Crystal & Symmetry & Method & Computed band gap [eV] & experiment \\
\hline
cubic uranium antimonide & Fm-3m & TM & 0.0 & band gap 0 eV (NaCl type, metallic, no gap) \\